We ran HISS on the (001) orthorhombic Nb-Mo-Ru compound Nb6Mo5Ru surface [Immm, no. 71] (20.3-Å-thick slab) and found that its calculated band gap is 0.00 eV.
When a substitutional Fe impurity at the Ga site (Fe_Ga) (next to 1 Ga and 3 Se) in rhombohedral ordered In0.25Ga0.75Te0.5Se0.5 [R3m, no. 160] (sublattice concentration 1/12) is calculated with r²SCAN+D3(BJ), the net spin moment of the cell is 4.926 μB and the largest spin moment on one atom is 3.659 μB.
We ran r²SCAN+SOC on a neutral Pd-site vacancy (V_Pd) (site 1 of 3) in tetragonal calcium palladium gold silicide Ca2Pd3AuSi4 [P-4m2, no. 115] (40-atom host supercell, chemical potentials taken from the elemental phases) and found that its formation energy is 2.17 eV.
We ran vdW-DF-cx on the (100) tetragonal potassium sodium vanadium oxide KNa2VO4 surface [I-42m, no. 121] (14.3-Å-thick slab) and found that its electron affinity is 2.33 eV.
When a neutral Te-on-Zn antisite in Cd3ZnSe2Te2 [Amm2] (32-atom cell, from the pure elements) is calculated with r2SCAN meta-GGA, the formation energy is 2.68 eV.
We ran DFT (PBEsol) on Mg3Hf2ZrN6 [C2/m] and found that its formation energy is -1.60 eV/atom.
We ran HSE06 hybrid DFT on the (100) tetragonal Co-Ni-Al compound Co2NiAl5 surface [I4mm, no. 107] (7.9-Å-thick slab) and found that its calculated band gap is 0.00 eV.
When tetragonal La2Pd2PAsO2 [P4mm, no. 99] is calculated with M06-SX, the density of states within about 0.4 eV of the Fermi level is 0.243 states/eV per atom.
We ran r2SCAN meta-GGA on a substitutional Ni impurity at the Fe site (Ni_Fe) in CsCl-type FeSi (sublattice concentration 1/16) and found that its substitution energy is 0.51 eV.
When the (010) orthorhombic scandium phosphide Sc3P surface [Pnma, no. 62] (12.4-Å-thick slab) is calculated with SCAN+rVV10 (remark: doubtful: it includes the strain energy of another functional's geometry), the surface energy is 1.70 J/m2.
We ran r²SCAN+D3(BJ) on a neutral Se-site vacancy (V_Se) (site 3 of 4) in monoclinic rubidium titanium selenide RbTi5Se8 [C2/m, no. 12] (28-atom host supercell, chemical potentials taken from the elemental phases) (remark: doubtful: it includes the strain energy of another functional's geometry) and found that its formation energy is 3.73 eV.
When a substitutional Se impurity at the S site (Se_S) (site 1 of 2) in hexagonal potassium sulfide KS [P-62m, no. 189] (sublattice concentration 1/18) is calculated with r2SCAN meta-GGA, the lattice constant a is 8.530 Å, the lattice constant c is 5.853 Å, the mean distance from the doped site to its nearest neighbour is 2.278 Å and the change in volume per atom is 0.752 %.
We ran r²SCAN+D3(BJ)-ATM+SOC on the (100) orthorhombic cesium thallium antimonide Cs2TlSb surface [Imm2, no. 44] (13.8-Å-thick slab) and found that its ionization energy is 2.06 eV.
When MnPdTe2 [R3m] is calculated with rVV10 (remark: without LO-TO splitting), the highest zone-center phonon frequency is 222 cm-1.
We ran PET-MAD-S 1.6 (machine-learned potential) on a substitutional Si impurity at the Ga site (Si_Ga) (site 3 of 3) in triclinic ordered In0.625Ga0.375Sb [P1, no. 1] (sublattice concentration 1/6) and found that its substitution energy is 1.08 eV.
When a substitutional Pb impurity at the Si site (Pb_Si) (site 3 of 3) in orthorhombic yttrium iridium gallium silicide Y2Ir3GaSi4 [C222, no. 21] (sublattice concentration 1/12) is calculated with HSE06 hybrid DFT, the substitution energy is 1.54 eV.